Simulation summary

With r2SCAN, we obtain for tetragonal La$_6$Co$_{13}$Tl (space group #140) a distance between nearest cobalt atoms of 2.36 angstrom, a nearest-neighbour La–Co distance of 3.05 angstrom and a nearest-neighbour La–Tl distance of 3.41 angstrom.
Calculations on triclinic C$_{18}$H$_9$N$_5$ (space group #2) with r²SCAN+rVV10 yield a formation enthalpy of 0.1 eV/atom.
With r2SCAN, we obtain for tetragonal Sr$_4$CaSi$_3$ (space group #140) a stiffness coefficient c$_{11}$ of 69.2 GPa, a stiffness coefficient c$_{12}$ of 22.1 GPa, a stiffness coefficient c$_{13}$ of 22.2 GPa, a stiffness coefficient c$_{33}$ of 55.5 GPa, a stiffness coefficient c$_{44}$ of 26.3 GPa and a stiffness coefficient c$_{66}$ of 38.3 GPa.
Calculations on PbRe2O6 (space group R-3m) with r2SCAN yield a N(E$_F$) of 0.26 per eV per atom.
Calculations on triclinic C$_{11}$H$_{18}$N$_4$O$_5$SZn (space group #2) with r²SCAN+rVV10 yield a N 2p orbital occupancy per atom of 3.3, a barycentre of the filled part of the N 2p band referenced to the valence band edge E$_v$ of -4.96 eV, a H 1s orbital occupancy per atom of 0.6, a barycentre of the filled part of the H 1s band referenced to the valence band edge E$_v$ of -4.99 eV, a Zn 3d orbital occupancy per atom of 9.9 and a barycentre of the filled part of the Zn 3d band referenced to the valence band edge E$_v$ of -4.98 eV.
With r2SCAN, we obtain for perovskite LuGaO$_3$ a magnitude of the Ga quadrupole coupling constant of 7.06 MHz and a max. NQR freq. (Ga) of 3.91 MHz.
With r2SCAN, we obtain for orthorhombic Zr$_4$BN (space group #74) a magnitude of the N quadrupole coupling constant of 0.345 MHz and a max. NQR freq. (N) of 0.263 MHz.
Calculations on hexagonal Mg$_2$Ni$_3$Ge (space group #194) with r2SCAN yield an unscreened Drude plasma frequency ħω_p of 3.50 eV, a minimum unscreened plasma energy over polarizations of 2.85 eV, a lowest plasmon frequency of 16.50 eV, a −ε$_1$/ε$_2$ at 633 nm of 0.65, a solar absorptivity of the opaque material of 37 % and a visible light transmittance of a 10 nm film of 34 %.
Calculations on orthorhombic Mg$_2$Zr$_3$PdPt$_2$Al (space group #38) with r2SCAN yield a shear elastic modulus of 46.8 GPa, a Young's modulus of 125 GPa, a Poisson's ratio of 0.34, a density ρ of 8.42 g cm⁻³, a bulk modulus −V(∂P/∂V) of 129 GPa and a universal elastic anisotropy (A$_U$) of 1.0.
Calculations on monoclinic Ag$_2$Mo$_2$O$_5$(SeO$_3$)$_2$ (space group #15) with r2SCAN yield a m$_e$* along a of 5.1 m_e, an effective electron mass along c* of 12 m_e and a m$_e$*[010] of 19 m_e.
With r²SCAN+rVV10, we obtain for orthorhombic LaScTe$_3$ (space group #62) a computed smallest direct gap of 0.94 eV and a computed E$_g$ (with SOC) of 0.70 eV.
With r²SCAN+U, we obtain for rhombohedral MgCrF$_6$ (space group #148) a magnetic Curie temperature of 7.0 K, a mean-field ordering temperature of 8.9 K, a T$_{CW}$ of 8.9 K, an energy span of the magnon dispersion of 3.1 meV, a spin stiffness D of 10 meV Å² and an A$_{exch}$ of 0.08 pJ/m.
With r2SCAN, we obtain for tetragonal CaNiPtGe$_2$ (space group #119) a nearest-neighbour Ni–Ge distance of 2.44 angstrom, a nearest-neighbour Pt–Ge distance of 2.44 angstrom and a nearest-neighbour Ca–Ge distance of 3.21 angstrom.
With r2SCAN, we obtain for tetragonal La$_2$PdCu$_3$Zn$_4$ (space group #115) an average net Bader charge per La atom of 1.53 e, an average net Bader charge per Pd atom of -0.86 e, an average net Bader charge per Cu atom of -0.53 e and an average net Bader charge per Zn atom of -0.15 e.
Calculations on monoclinic HgSnBrCl (space group #6) with r²SCAN+rVV10 yield an effective mass of holes at 16° to the c-axis of 0.43 m_e, a m$_h$* along b of 1.3 m_e and a hole effective mass at 16° from the a* axis of 2.0 m_e.
With r2SCAN, we obtain for ZrTa2C3 (space group Immm) an unscreened Drude plasma frequency ħω_p of 6.79 eV, a minimum unscreened plasma energy over polarizations of 6.40 eV, a lowest plasmon frequency of 22.52 eV, a −ε$_1$/ε$_2$ at 633 nm of 0.59, a solar absorptivity of the opaque material of 40 % and a visible light transmittance of a 10 nm film of 58 %.
Calculations on (N2H5)4(P4O12) (space group P-1) with r²SCAN+rVV10 shifted to the HSE06 gap yield a refractive index in the long-wavelength limit of 1.54, an ε$_{inf}$ of 2.39, an index of refraction n for 589 nm light of 1.55, a Δn (long-wavelength limit) of 0.024, a birefringence at 589 nm of 0.025 and a V$_d$ of 81.
With r2SCAN, we obtain for EuPaIr2 (space group Pmmn) a Pa 5f orbital occupancy per atom of 1.6, a Pa 5f-band center vs. E$_F$ (occupied states) of -2.28 eV, an Ir 5d orbital occupancy per atom of 7.8 and an Ir 5d-band center vs. E$_F$ (occupied states) of -3.02 eV.
Calculations on trigonal La$_2$RhGe$_6$ (space group #164) with r2SCAN yield a real part of the dielectric function at 633 nm of -0.37 and an absorptive part ε$_2$ of the complex permittivity for 633 nm light of 28.
Calculations on LaFe6Sn6 (space group P6/mmm) with r2SCAN yield a La-site V$_{zz}$ of -1.04 ×10²¹ V/m², a quadrupole asymmetry parameter for lanthanum of 0.00, a magnitude of the La quadrupole coupling constant of 5.18 MHz, a max. NQR freq. (La) of 1.11 MHz, a Fe-site V$_{zz}$ of 3.24 ×10²¹ V/m² and a quadrupole asymmetry parameter for iron of 0.66.
With r2SCAN, we obtain for orthorhombic YGaAl$_2$ (space group #63) a position of the reflectivity dip of 740 nm and a R at the reflectance dip of 52 %.
With r2SCAN, we obtain for monoclinic V$_2$Cr$_4$Ge$_3$C$_3$ (space group #15) a formation enthalpy of -0.2 eV/atom.
Calculations on MnPd8Zn2 (space group Immm) with r2SCAN yield a mean atomic volume of 15 Å^3/atom.
With r2SCAN, we obtain for cubic Ba$_2$SrSbO$_6$ (space group #225) a formation enthalpy of -2.5 eV/atom.
With HSE06, we obtain for triclinic CsNiHfS$_3$ (space group #2) a size of the largest magnetic moment inside any nickel atomic sphere of 0.94 Bohr magnetons.
Calculations on triclinic Na$_2$CeCuCl$_8$ (space group #2) with r²SCAN+rVV10 yield an effective hole mass at 18 degrees from the direction perpendicular to the a–c plane of 8.4 m_e, a hole effective mass perpendicular to the ab plane of 20 m_e and an effective hole mass along a direction 17° from the a axis of 29 m_e.
With r2SCAN, we obtain for Na2MgSi (space group P63/mmc) a nearest-neighbour Mg–Si distance of 2.74 angstrom and a distance between nearest sodium atoms of 3.14 angstrom.
With r2SCAN, we obtain for RhIrGa4 (space group I41/amd) an ε$_2$^inter(0.5 eV) of 27, an ε$_2$^inter(0.75 eV) of 31, an ε$_2$^inter(1 eV) of 34, an ε$_2$^inter(1.25 eV) of 23, an ε$_2$^inter(1.5 eV) of 14 and an ε$_2$^inter(2 eV) of 8.5.
Calculations on hexagonal Zr$_6$TiAs$_2$ (space group #189) with r2SCAN yield a Zr 4d orbital occupancy per atom of 3.1, a Zr 4d-band center vs. E$_F$ (occupied states) of -1.67 eV, a Ti 3d orbital occupancy per atom of 3.0, a Ti 3d-band center vs. E$_F$ (occupied states) of -1.32 eV, an As 4s orbital occupancy per atom of 1.5 and an As 4s-band center vs. E$_F$ (occupied states) of -11.69 eV.
With r2SCAN, we obtain for tetragonal Ba$_2$Al$_7$Ge (space group #115) a Ge 4p orbital occupancy per atom of 2.9 and a Ge 4p-band center vs. E$_F$ (occupied states) of -3.29 eV.
Calculations on orthorhombic perovskite ScAlO$_3$ with r2SCAN yield a stiffness coefficient c$_{11}$ of 460 GPa, a stiffness coefficient c$_{12}$ of 159 GPa, a stiffness coefficient c$_{13}$ of 140 GPa, a stiffness coefficient c$_{22}$ of 324 GPa, a stiffness coefficient c$_{23}$ of 140 GPa and a stiffness coefficient c$_{33}$ of 414 GPa.
With r²SCAN+rVV10, we obtain for monoclinic Gd$_5$C$_2$Cl$_9$ (space group #14) a formation enthalpy of -2.2 eV/atom.